Calculated properties

When stibnite-type Bi₂S₃ ([001] axis strained uniaxially by -2.4%) is calculated with r2SCAN+D3(BJ)-ATM, the ΔE vs. the undeformed cell is 2.622 meV/atom and the σ (uniaxial, tension positive) is -1.405 GPa.
When Ti₄Bi₂SbAs₅ [Pm] is calculated with r²SCAN, the average distance from Sb to its 5 nearest neighbors is 2.842 angstrom and the average distance from As to its 5 nearest neighbors is 2.761 angstrom.
We ran PBEsol on Cu₃Sc₃SiSe₈ [P-4] (-1.2% equibiaxial strain in (001)) and found that its atomic volume is 24 Å³ per atom.
When silver tungsten telluride (Ag₂WTe₄) [I-42m] is calculated with DD-r2SCANH, the theoretical min. direct gap is 1.295 eV.
When V2Zn2C [R-3m] is calculated with HSE06, the lowest optical phonon frequency at Γ (imaginary shown as negative) is 80.69 cm-1.
When the Nb-Rh-Al compound NbRh₂Al [P4/mmm] is calculated with HSE06, the electronic density of states near the Fermi level (within about 0.2 eV) is 0.406 states/eV per atom and the avg. Fermi velocity v_F is 7.489 10⁵ m/s.
When BiSbSiO5 [Cm] is calculated with MACE-MPA-0+D3(BJ) (machine-learned potential), the G_VRH is 42.15 GPa, the aggregate Young's modulus Y (VRH) is 102.7 GPa, the max. Γ phonon freq. (computed cell) is 1004 cm-1, the energy of mixing ΔE_mix (reference states: Bi₂SiO₅ and Sb₂SiO₅, both in space group Cmc21) is -5.212 meV/atom, the VRH Poisson's ratio is 0.218 and the polycrystalline P-wave velocity is 4.225 km s⁻¹.
When strontium calcium sulfide (SrCa₃S₄) [P4/mmm] is calculated with WC, the atomic volume is 24 Å³ per atom.
We ran PBEsol on hafnium vanadium oxide (HfV₂O₄) [Imma] and found that its magnetic moment per atom is 0.0 μB per atom.
When scandium indium aluminum nitride (Sc₂InAlN₄) [P3m1] is calculated with WC, the theoretical bandgap energy is 1.8 eV.
We ran r²SCAN on yttrium scandium nitride (Y₅ScN₆) [C2/m] and found that its atomic volume is 14 Å³ per atom.
We ran PBEsol on La2Ir2Ag [Immm] and found that its lowest optical phonon frequency at Γ (imaginary shown as negative) is 54.35 cm-1.